First-principles data

According to r2SCAN on r2SCAN+rVV10 geometries, one Ar atom in a-SiCN:H (21 at.% H, Si₄₆N₃₂C₂₆H₂₈) (at the minimum-energy site of one simulation cell, centre 2.08 Å from the closest atom of the guest-free glass, closest contact Ar···H = 2.59 Å) (remark: not checked against measurements; the glass is a bond-switching model; bonds of the glass change) has an incorporation energy relative to the isolated gas species (negative if bound) of 0.09 eV.
According to HSE06 on r2SCAN geometries, an added molybdenum atom in borosilicate glass with B:Si = 4:15 (total charge +1, EF halfway between the band edges, sample mean over cells with the metal at each cell's lowest-energy site) (remark: not checked against measurements; the glass is a bond-switching model) has a solution energy referenced to the isolated Mo atom of -1.38 eV.
According to PBEsol on r2SCAN geometries, ruthenium interstitial in amorphous La₂Si₂O₇ (charge state 0, averaged over the lowest-energy site in each cell) (remark: not checked against measurements; a learned potential made the glass; this method may prefer other sites) has a solution energy relative to bulk Ru of 3.69 eV and a solution energy referenced to the isolated Ru atom of -4.08 eV.
According to PBEsol on r2SCAN geometries, tungsten interstitial in amorphous Hf₄₁Si₁₁N₄₈ (seeded in the largest open-volume sites and relaxed, site-averaged) (remark: not checked against measurements; a learned potential made the glass) has a solution energy relative to bulk W of 1.38 eV.
At the PBE0-D3(BJ) on r2SCAN+rVV10 geometries level, one Kr atom in glassy ZrO₂ (at the minimum-energy site of one simulation cell, centre 2.26 Å from the closest atom of the guest-free glass, closest contact Kr···O = 2.53 Å) (remark: not checked against measurements; a learned potential made the glass; bonds of the glass change) shows an incorporation energy relative to the isolated gas species (negative if bound) of 1.84 eV.
According to HSE06 on r2SCAN geometries, a single Sb atom inserted into an amorphous SiN:H network with 20 at.% H (total charge -1, EF halfway between the band edges, sample mean over cells with the metal at each cell's lowest-energy site) (remark: not checked against measurements; the glass is a bond-switching model; the guest binds to a flaw of the glass in some cells) has a solution energy referenced to the isolated Sb atom of -0.44 eV.
At the r2SCAN+rVV10 level, one Kr atom in fluorinated silica glass (SiOF) at 7 at.% F (simulated as Si₃₆F₈O₆₈) (at the minimum-energy site of one simulation cell, centre 3.3 Å from the closest atom of the guest-free glass, closest contact Kr···F = 3.32 Å) (remark: not checked against measurements; the glass is a bond-switching model) shows an incorporation energy relative to the isolated gas species (negative if bound) of -0.31 eV and a zero-point energy (ZPE) contribution to the energy of solution of 0.01 eV.
At the RPBE on rescaled r2SCAN geometries level, O trapped at a vacancy of Co in CoSi (P213) (O next to 2 Si and 1 Co, including the vacancy's formation, O taken from O2 gas, removed Co referred to the pure element) (remark: not checked against measurements) shows a solution energy E_sol excluding zero-point energy of 1.24 eV and a solution energy with zero-point vibrational energy (ZPVE) evaluated at the r2SCAN level of 1.29 eV.
At the rev-vdW-DF2 on r2SCAN+rVV10 geometries level, one HCl molecule in threefold-coordinated (sp²) amorphous BN (at the minimum-energy site of one simulation cell, centre 2.97 Å from the closest atom of the guest-free glass, closest contact H···N = 2.17 Å) (remark: not checked against measurements; the glass is a bond-switching model; for the intact gas, which may also react with the glass) shows an incorporation energy relative to the isolated gas species (negative if bound) of -0.39 eV.
At the RPBE on rescaled r2SCAN geometries level, vacancy-trapped oxygen in zirconium (P6₃/mmc) (oxygen uptake from H₂O with H₂ evolution, at a site bordered by 5 Zr, counting the cost of creating the vacancy) (remark: not checked against measurements; a site further from the vacancy may bind it more) shows a solution energy E_sol excluding zero-point energy of -0.72 eV and a solution energy with zero-point vibrational energy (ZPVE) evaluated at the r2SCAN level of -0.94 eV.
At the optB86b-vdW on r2SCAN geometries level, Cu replacing Ta (Cu_Ta) in tantalum(IV) carbide (Fm-3m) (remark: not checked against measurements) shows a dissolution energy of Cu with elemental bulk Cu and Ta as reference states of 4.12 eV.
At the r2SCAN on r2SCAN+rVV10 geometries level, one triplet O2 molecule in phosphosilicate glass (PSG) with P:Si = 1:8 (Si₃₂P₄O₇₄ model) (at the minimum-energy site of one simulation cell, centre 2.73 Å from the closest atom of the guest-free glass, closest contact O···O = 2.78 Å) (remark: not checked against measurements; the glass is a bond-switching model; the search can miss sites where the gas takes an electron or reacts) shows an incorporation energy relative to the isolated gas species (negative if bound) of -0.04 eV.
At the r2SCAN+rVV10 level, one NO molecule in hydrogenated amorphous carbon (a-C:H) with 36% H (modelled as C96H54) (at one cell's lowest site, centred 2.25 Å from the nearest atom of the undisturbed glass, closest contact O to H 2.31 Å) (remark: not checked against measurements; the glass is a bond-switching model; the search can miss sites where the gas takes an electron or reacts) shows an incorporation energy relative to the isolated gas species (negative if bound) of -0.34 eV and a zero-point energy (ZPE) contribution to the energy of solution of 0.03 eV.
According to PBEsol on r2SCAN geometries, lead interstitial in amorphous SiO₂ (total charge +2, EF halfway between the band edges, sample mean over cells with the metal at each cell's lowest-energy site) (remark: not checked against measurements; a learned potential made the glass) has a solution energy relative to bulk Pb of 2.26 eV and a solution energy referenced to the isolated Pb atom of -1.09 eV.
At the r2SCAN meta-GGA level, Cu replacing Sc (Cu_Sc) in scandium trialuminide (Pm-3m) (remark: not checked against measurements) shows a dissolution energy of Cu with elemental bulk Cu and Sc as reference states of 2.76 eV.
At the optB86b-vdW on r2SCAN geometries level, a Sn interstitial (Snᵢ) in cobalt disilicide (Fm-3m) (remark: not checked against measurements; it pushes an atom of Si off its site) shows a solution energy of Sn relative to bulk Sn of 3.14 eV.
According to rev-vdW-DF2 on r2SCAN+rVV10 geometries, one CH4 molecule in glassy SiO₂ of low density (at the minimum-energy site of one simulation cell, centre 3.45 Å from the closest atom of the guest-free glass, closest contact H···O = 2.93 Å) (remark: not checked against measurements; the glass is a bond-switching model) has an incorporation energy relative to the isolated gas species (negative if bound) of -0.33 eV.
According to RPBE on rescaled r2SCAN geometries, O bound to the Si vacancy in dinickel silicide (Pnma) (O coordinated by 1 Si and 4 Ni, vacancy formation energy included, O from H₂O releasing H₂, removed Si referenced to elemental Si) (remark: not checked against measurements) has a solution energy E_sol excluding zero-point energy of 3.99 eV and a solution energy with zero-point vibrational energy (ZPVE) evaluated at the r2SCAN level of 3.79 eV.
According to r2SCAN+rVV10, one He atom in glassy Al₂O₃ (at the minimum-energy site of one simulation cell, centre 2.34 Å from the closest atom of the guest-free glass, closest contact He···Al = 2.36 Å) (remark: not checked against measurements; a learned potential made the glass) has an incorporation energy relative to the isolated gas species (negative if bound) of 0.23 eV and a zero-point energy (ZPE) contribution to the energy of solution of 0.05 eV.
At the optB86b-vdW on r2SCAN geometries level, Au on Si's site in Ti5Si3 (P63/mcm) (rich limits set by the pure elements or spontaneous vacancies, ignoring other compounds) (remark: not checked against measurements) shows a heat of solution of bulk gold at the Ti-rich limit of -0.53 eV and a heat of solution of bulk gold at the Si-rich limit of 1.54 eV.
According to PBEsol on rescaled r2SCAN geometries, Cl bound to the Ta vacancy in tantalum heminitride (P-31m) (Cl coordinated by 5 Ta and 4 N, vacancy formation energy included, Cl from HCl releasing H₂, removed Ta referenced to elemental Ta) (remark: not checked against measurements) has a solution energy E_sol excluding zero-point energy of 4.06 eV and a solution energy with zero-point vibrational energy (ZPVE) evaluated at the r2SCAN level of 4.05 eV.
According to RPBE on r2SCAN geometries, Co replacing Si (Co_Si) in tantalum disilicide (P6₂22) (rich conditions defined by equilibrium with the elemental solids or by vacancy formation energies falling to zero, other intermetallic or compound phases disregarded) (remark: not checked against measurements) has a heat of solution of bulk cobalt at the Ta-rich limit of 0.14 eV and a heat of solution of bulk cobalt at the Si-rich limit of 0.81 eV.
At the PBEsol on rescaled r2SCAN geometries level, interstitial Br in Rh (Fm-3m) (most stable site, Br next to 6 Rh, Br taken from Br2 gas) (remark: not checked against measurements; the small cell strains the interstitial, raising its energy) shows a solution energy E_sol excluding zero-point energy of 7.13 eV and a solution energy with zero-point vibrational energy (ZPVE) evaluated at the r2SCAN level of 7.18 eV.
According to optB86b-vdW on r2SCAN geometries, Cu replacing N (Cu_N) in Nb₄N₃ (I4/mmm) (most favorable crystallographically distinct site) (remark: not checked against measurements) has a heat of solution of copper (references: bulk Cu, N₂) of 5.81 eV.
According to PBEsol on r2SCAN geometries, an additional Sb atom in carbon-doped oxide (SiCOH) with one methyl per Si atom (total charge -1, EF halfway between the band edges, sample mean over cells with the metal at each cell's lowest-energy site) (remark: not checked against measurements; the glass is a bond-switching model) has a solution energy relative to bulk Sb of 3.56 eV and a solution energy referenced to the isolated Sb atom of 0.46 eV.
According to PBEsol on rescaled RPBE geometries, vacancy-trapped boron in cobalt metal (P6₃/mmc) (ferromagnetic state, 12-fold Co-coordinated B, including the cost of creating the vacancy, B₂H₆ as B source and H₂ as by-product) (remark: not checked against measurements) has a solution energy E_sol excluding zero-point energy of 0.79 eV and an energy of solution E_sol corrected for zero-point vibrations using RPBE frequencies of 0.38 eV.
At the PBEsol on r2SCAN geometries level, Sn on Al's site in NiAl (Pm-3m) (rich limits set by the pure elements or spontaneous vacancies, ignoring other compounds) (remark: not checked against measurements) shows a heat of solution of bulk tin at the Ni-rich limit of 0.13 eV and a heat of solution of bulk tin at the Al-rich limit of 1.25 eV.
At the PBEsol on r2SCAN geometries level, substitutional Cu (Cu_Os) in osmium (P6₃/mmc) (remark: not checked against measurements) shows a solution energy of Cu relative to bulk Cu of 1.42 eV.
At the r2SCAN+rVV10 level, one CH4 molecule in porous organosilicate glass (SiCOH) with a CH3:Si ratio of 2:3 (Si₂₇C₁₈O₄₅H₅₄ model) (at the minimum-energy site of one simulation cell, centre 2.55 Å from the closest atom of the guest-free glass, closest contact H···H = 2.34 Å) (remark: not checked against measurements; the glass is a bond-switching model) shows an incorporation energy relative to the isolated gas species (negative if bound) of -0.23 eV and a zero-point energy (ZPE) contribution to the energy of solution of 0.05 eV.
At the PBEsol on r2SCAN geometries level, Ru replacing W (Ru_W) in tungsten silicide (I4/mmm) (remark: not checked against measurements; may not be converged with the cell's size) shows a dissolution energy of Ru with elemental bulk Ru and W as reference states of 0.44 eV.
According to RPBE on r2SCAN geometries, Mn on N's site in HfN (Fm-3m) (rich limits set by the pure elements or spontaneous vacancies, ignoring other compounds) (remark: not checked against measurements) has a heat of solution of bulk manganese at the Hf-rich limit of 4.01 eV and a heat of solution of bulk manganese at the N-rich limit of 4.78 eV.
At the PBEsol on r2SCAN geometries level, an extra Bi atom in organosilicate glass (SiCOH) with one methyl group to each Si (charge +2, Fermi level at mid-gap, mean over cells' lowest sites) (remark: not checked against measurements; the glass is a bond-switching model) shows a solution energy relative to bulk Bi of 5.38 eV and a solution energy referenced to the isolated Bi atom of 2.48 eV.